Computed values

PET-OMat-S (machine-learned potential) run on InAlPSb (#156) finished: single-crystal elastic constant C44 = 22.03 GPa, νH = 0.293, empirical-model Hv = 3.655 GPa, polycrystalline longitudinal sound velocity = 4.354 km s⁻¹, transverse wave speed cT in a polycrystalline solid = 2.354 km s⁻¹, θD from elastic constants = 257.6 K
PET-OMAD-S (machine-learned potential) run on Cd5SeTe4 (#12) finished: heat of formation = -0.3 eV atom⁻¹